Simulation summary

## molybdenum ditelluride (MoTe2), 2D slab
PBEsol results
average in-plane Young's modulus of the sheet: 87.56 N/m

## GaTlSSe, 2D slab
PET-MAD-S 1.6 (machine-learned potential) results
average in-plane Young's modulus of the sheet: 49.73 N/m

## Sn2HfSe6, 2D slab
CHGNet 0.3.0 (machine-learned potential) results
average in-plane Young's modulus of the sheet: 13.39 N/m

## indium(III) telluride (In2Te3), 2D slab
PET-MAD-S 1.6 (machine-learned potential) results
average in-plane Young's modulus of the sheet: 56.57 N/m

## GaInTe2, 2D slab
PBEsol results
average in-plane Young's modulus of the sheet: 48.88 N/m

## Bi2Sb2STe5, sheet
PBE results
average in-plane Young's modulus of the sheet: 51.59 N/m

## titanium dichloride (TiCl2), 2D slab
PET-OMat-S (machine-learned potential) results
average in-plane Young's modulus of the sheet: 38.62 N/m

## tungsten ditelluride (WTe2), 2D slab
PBEsol results
average in-plane Young's modulus of the sheet: 97.76 N/m

## ZrSSe, 2D slab
PBEsol results
average in-plane Young's modulus of the sheet: 68.86 N/m

## ZrSeTe, sheet
PET-OMAD-S (machine-learned potential) results
average in-plane Young's modulus of the sheet: 46.52 N/m

## BAs, sheet
RPBE results
average in-plane Young's modulus of the sheet: 111.3 N/m

## AlBSb2, sheet
PET-OMat-S (machine-learned potential) results
average in-plane Young's modulus of the sheet: 48.10 N/m

## tin selenide (SnSe), 2D slab
LDA results
average in-plane Young's modulus of the sheet: 40.95 N/m

## magnesium iodide (MgI2), 2D slab
PBE results
average in-plane Young's modulus of the sheet: 26.78 N/m

## TlLuAsCl, 2D slab
PBEsol results
average in-plane Young's modulus of the sheet: 51.90 N/m

## hafnium diselenide (HfSe2), 2D slab
PBE results
average in-plane Young's modulus of the sheet: 66.24 N/m

## GaInSe2, 2D slab
SevenNet-l3i5 (machine-learned potential) results
average in-plane Young's modulus of the sheet: 39.84 N/m

## TiSeTe, sheet
PBEsol results
remark: doubtful: differences from other cells or methods may come from unequal k-meshes, smearings or other settings
average in-plane Young's modulus of the sheet: 50.03 N/m

## boron phosphide (BP), 2D slab
PBEsol results
average in-plane Young's modulus of the sheet: 136.1 N/m

## SnTi3S8, 2D slab
GFN1-xTB (tight binding) results
average in-plane Young's modulus of the sheet: 58.92 N/m

## WO2, sheet
PBEsol results
average in-plane Young's modulus of the sheet: 246.3 N/m

## zirconia (ZrO2), 2D slab
LDA results
average in-plane Young's modulus of the sheet: 164.5 N/m

## platinum diselenide (PtSe2), 2D slab
r2SCAN results
average in-plane Young's modulus of the sheet: 75.71 N/m

## InGaS2, sheet
SevenNet-l3i5 (machine-learned potential) results
average in-plane Young's modulus of the sheet: 41.34 N/m

## WMoSe4, sheet
PBEsol results
average in-plane Young's modulus of the sheet: 119.2 N/m

## cupric oxide (CuO), 2D slab
PET-OMat-S (machine-learned potential) results
average in-plane Young's modulus of the sheet: 77.06 N/m

## Ga2TeSe, sheet
r2SCAN results
average in-plane Young's modulus of the sheet: 68.46 N/m

## cobalt chloride (CoCl2), 2D slab
LDA results
average in-plane Young's modulus of the sheet: 32.39 N/m
largest single-site spin moment (m_max): 2.417 μ_B

## carbon (C), 2D slab
PBEsol results
average in-plane Young's modulus of the sheet: 344.3 N/m

## tungsten disulfide (WS2), 2D slab
r2SCAN results
average in-plane Young's modulus of the sheet: 148.3 N/m

## silicon (Si), 2D slab
GFN1-xTB (tight binding) results
average in-plane Young's modulus of the sheet: 57.01 N/m

## tin disulfide (SnS2), 2D slab
LDA results
average in-plane Young's modulus of the sheet: 72.75 N/m